We ran LAK on r2SCAN geometries on an H atom (neighbours Zn at 1.66 Å (which has 3 O), Zn at 1.73 Å (3 O); nearest O at 2.52 and 2.53 Å) at interstitial H (charge 0; as H on metal; nearest metals Zn at 1.7 Å, Zn at 1.7 Å, Zn at 2.8 Å, Zn at 3.0 Å and Zn at 3.1 Å) in amorphous In-Ga-Zn oxide (In:Ga:Zn = 1:3:6) (remark: a learned potential made the glass; the structure isn't a minimum in HSE06; this form is never the stable one in HSE06) and found that its Fermi contact term of the ¹H hyperfine interaction is 415 MHz, its principal value of A(¹H) with the smallest magnitude is 414 MHz, its intermediate-magnitude principal value of the ¹H hyperfine tensor is 415 MHz and its largest-magnitude principal value of the ¹H hyperfine tensor is 416 MHz. We ran r²SCAN on an H atom (neighbours In at 2.02 Å (which has 5 O), Ga at 2.13 Å (5 O); nearest O at 2.24 and 2.34 Å) with the most spin in its sphere at interstitial H (charge 0; as H on metal; nearest metals In at 2.0 Å, Ga at 2.1 Å, Ga at 2.7 Å, Ga at 2.7 Å and In at 2.8 Å) in a-InGaZnO4 obtained at a quenching rate of 3 K ps⁻¹ (remark: a learned potential made the glass; the structure isn't a minimum in HSE06; this form is never the stable one in HSE06) and found that its Fermi contact term of the ¹H hyperfine interaction is 1087 MHz, its principal value of A(¹H) with the smallest magnitude is 1082 MHz, its intermediate-magnitude principal value of the ¹H hyperfine tensor is 1085 MHz and its largest-magnitude principal value of the ¹H hyperfine tensor is 1094 MHz. When an H atom (neighbours Zn at 1.69 Å (which has 4 O); nearest O at 2.30 and 2.34 Å) with the most spin in its sphere at interstitial H (charge 0; as H on metal; nearest metals Zn at 1.7 Å, Zn at 2.6 Å, Ga at 2.9 Å, Ga at 3.2 Å and Zn at 3.3 Å) in amorphous In-Ga-Zn oxide (In:Ga:Zn = 1:2:1) is calculated with HSE06 on r2SCAN geometries (remark: a learned potential made the glass; the structure isn't a minimum in HSE06; this form is never the stable one in HSE06), the Fermi contact term of the ¹H hyperfine interaction is 1000 MHz, the principal value of A(¹H) with the smallest magnitude is 995 MHz, the intermediate-magnitude principal value of the ¹H hyperfine tensor is 1001 MHz and the largest-magnitude principal value of the ¹H hyperfine tensor is 1005 MHz. We ran HSE06 on r2SCAN geometries on an H atom (neighbours Zn at 1.77 Å (which has 4 O); nearest O at 2.46 and 2.54 Å) with the most spin in its sphere at interstitial H (charge 0; as H on metal; nearest metals Zn at 1.8 Å, Ga at 2.4 Å, Ga at 2.6 Å, Ga at 3.1 Å and Ga at 3.3 Å) in amorphous indium gallium zinc oxide with an atomic ratio of In:Ga:Zn = 1:3:2 (remark: a learned potential made the glass; this form is never the stable one in HSE06) and found that its Fermi contact term of the ¹H hyperfine interaction is 1147 MHz, its principal value of A(¹H) with the smallest magnitude is 1143 MHz, its intermediate-magnitude principal value of the ¹H hyperfine tensor is 1147 MHz and its largest-magnitude principal value of the ¹H hyperfine tensor is 1150 MHz. When an H atom (nearest O at 0.972 and 2.65 Å; its O has Zn at 2.05 Å (which has 4 O), In at 2.30 Å (5 O), In at 2.33 Å (5 O)) at an O vacancy holding two H (charge +1; as one H on metal and a hydroxyl; the missing O was bonded to 2 In and 1 Ga; nearest metals Ga at 1.9 Å, In at 2.4 Å, In at 2.5 Å, Zn at 3.2 Å and Zn at 3.7 Å) in amorphous indium gallium zinc oxide with an atomic ratio of In:Ga:Zn = 5:1:6 is calculated with r²SCAN (remark: not checked against measurements; a learned potential made the glass; this form is never the stable one in HSE06), the Fermi contact term of the ¹H hyperfine interaction is -16.1 MHz, the principal value of A(¹H) with the smallest magnitude is 8.5 MHz, the intermediate-magnitude principal value of the ¹H hyperfine tensor is -25.3 MHz and the largest-magnitude principal value of the ¹H hyperfine tensor is -31.4 MHz. We ran LAK on r2SCAN geometries on an H atom (neighbours In at 1.91 Å (which has 4 O), In at 1.93 Å (5 O); nearest O at 2.64 and 2.80 Å) at an O vacancy holding one H (charge 0; as H on metal; the missing O was bonded to 3 In and 1 Ga; nearest metals Ga at 1.8 Å, In at 2.4 Å, In at 2.5 Å, In at 2.6 Å and Ga at 3.4 Å) in amorphous In-Ga-Zn oxide (In:Ga:Zn = 2:1:2) (remark: not checked against measurements; a learned potential made the glass; it may ionize in a larger cell; this form is never the stable one in HSE06) and found that its Fermi contact term of the ¹H hyperfine interaction is 96 MHz, its principal value of A(¹H) with the smallest magnitude is 90.0 MHz, its intermediate-magnitude principal value of the ¹H hyperfine tensor is 92.0 MHz and its largest-magnitude principal value of the ¹H hyperfine tensor is 104 MHz. When an H atom (neighbours Ga at 1.70 Å (which has 3 O), Ga at 1.73 Å (3 O); nearest O at 2.66 and 2.69 Å) at an O vacancy holding one H (charge 0; as H on metal; the missing O was bonded to 2 Ga and 1 Zn; nearest metals Ga at 1.8 Å, Ga at 2.0 Å, Zn at 2.4 Å, Ga at 3.6 Å and Ga at 3.7 Å) in non-crystalline Ga-Zn oxide of metal composition Ga:Zn = 1:1 is calculated with HSE06 on r2SCAN geometries (remark: not checked against measurements; a learned potential made the glass; this form is never the stable one in HSE06), the Fermi contact term of the ¹H hyperfine interaction is 66.5 MHz, the principal value of A(¹H) with the smallest magnitude is 58.4 MHz, the intermediate-magnitude principal value of the ¹H hyperfine tensor is 59.7 MHz and the largest-magnitude principal value of the ¹H hyperfine tensor is 81.3 MHz. When an H atom (no metal; nearest O at 2.77 and 2.83 Å; H at 0.766 Å) at an O vacancy holding two H (charge +1; as H2; the missing O was bonded to 2 In, 1 Ga and 1 Zn; nearest metals Ga at 2.0 Å, Zn at 2.6 Å, In at 2.8 Å, In at 3.1 Å and In at 3.6 Å) in amorphous indium gallium zinc oxide with an atomic ratio of In:Ga:Zn = 3:2:1 is calculated with HSE06 on r2SCAN geometries (remark: not checked against measurements; a learned potential made the glass; it may ionize in a larger cell; this form is never the stable one in HSE06), the Fermi contact term of the ¹H hyperfine interaction is -28.8 MHz, the principal value of A(¹H) with the smallest magnitude is -1.0 MHz, the intermediate-magnitude principal value of the ¹H hyperfine tensor is -42.4 MHz and the largest-magnitude principal value of the ¹H hyperfine tensor is -42.9 MHz. When an H atom (neighbours Ga at 1.71 Å (which has 3 O), Ga at 1.72 Å (4 O); nearest O at 2.50 and 2.54 Å) at an O vacancy holding one H (charge 0; as H on metal; the missing O was bonded to 3 Ga; nearest metals Ga at 1.7 Å, Ga at 1.9 Å, Ga at 2.2 Å, Zn at 3.1 Å and Ga at 3.1 Å) in amorphous Ga-Zn oxide (Ga:Zn = 2:1) is calculated with LAK on r2SCAN geometries (remark: not checked against measurements; a learned potential made the glass; this form is never the stable one in HSE06), the Fermi contact term of the ¹H hyperfine interaction is 135 MHz, the principal value of A(¹H) with the smallest magnitude is 125 MHz, the intermediate-magnitude principal value of the ¹H hyperfine tensor is 126 MHz and the largest-magnitude principal value of the ¹H hyperfine tensor is 155 MHz. We ran HSE06 on r2SCAN geometries on an H atom (neighbours Ga at 1.65 Å (which has 4 O), In at 2.04 Å (5 O); nearest O at 2.53 and 2.54 Å) at an O vacancy holding one H (charge 0; as H on metal; the missing O was bonded to 1 In and 3 Ga; nearest metals Ga at 1.9 Å, Ga at 2.1 Å, In at 2.3 Å, Ga at 2.3 Å and In at 3.5 Å) in amorphous In-Ga oxide (In:Ga = 1:5) (remark: not checked against measurements; a learned potential made the glass; it may ionize in a larger cell; this form is never the stable one in HSE06) and found that its Fermi contact term of the ¹H hyperfine interaction is 46.5 MHz, its principal value of A(¹H) with the smallest magnitude is 43.0 MHz, its intermediate-magnitude principal value of the ¹H hyperfine tensor is 44.4 MHz and its largest-magnitude principal value of the ¹H hyperfine tensor is 52.2 MHz. We ran HSE06 on r2SCAN geometries on an H atom (neighbours Ga at 1.58 Å (which has 3 O), In at 2.29 Å (5 O); nearest O at 2.75 and 2.84 Å) at an O vacancy holding one H (charge 0; as H on metal; the missing O was bonded to 2 In and 1 Ga; nearest metals Ga at 1.8 Å, In at 2.3 Å, In at 2.6 Å, In at 3.7 Å and In at 3.7 Å) in non-crystalline In-Ga oxide of metal composition In:Ga = 1:1 (remark: not checked against measurements; a learned potential made the glass; it may ionize in a larger cell; this form is never the stable one in HSE06) and found that its Fermi contact term of the ¹H hyperfine interaction is 12.1 MHz, its principal value of A(¹H) with the smallest magnitude is 7.3 MHz, its intermediate-magnitude principal value of the ¹H hyperfine tensor is 7.6 MHz and its largest-magnitude principal value of the ¹H hyperfine tensor is 21.4 MHz. We ran r²SCAN on an H atom (neighbours Zn at 1.70 Å (which has 2 O), Zn at 1.71 Å (3 O); nearest O at 2.91 and 2.93 Å) at an O vacancy holding two H (charge +1; as two H on metals; the missing O was bonded to 4 Zn; nearest metals Zn at 1.7 Å, Zn at 2.0 Å, Zn at 2.5 Å, Zn at 3.2 Å and Zn at 3.5 Å) in non-crystalline In-Zn oxide of metal composition In:Zn = 1:3 (remark: a learned potential made the glass; the structure isn't a minimum in HSE06; this form is never the stable one in HSE06) and found that its Fermi contact term of the ¹H hyperfine interaction is 25.3 MHz, its principal value of A(¹H) with the smallest magnitude is 23.1 MHz, its intermediate-magnitude principal value of the ¹H hyperfine tensor is 25.2 MHz and its largest-magnitude principal value of the ¹H hyperfine tensor is 27.4 MHz.